Simulation summary

Crystal; Symmetry; System; Functional; Remark; Result
B1 CrN; -; Au_Cr center, substitution level 1/16; PBEsol+DMFT; not the ground state; "maximum dynamically screened moment of a d shell in the paramagnetic state 2.825 Bohr magnetons; largest instantaneous d-shell magnetic moment 3.060 Bohr magnetons"
Rh3Al4; R-3m; (10-11) surface, 10.7 Å film; DFT-LDA; -; mean density of states in a window of roughly ±0.2 eV centred on E_F 0.488 states/eV per atom
CuZn2P2O8 (001); #2; 18.4 Å thin film; r2SCAN meta-GGA; -; magnetization M 0.1 Bohr magnetons per atom
L10 VIr; P4/mmm; Ta substituting for V, 1 in 16; TM; doubtful: it includes the strain energy of another functional's geometry; substitutional energy -0.2 eV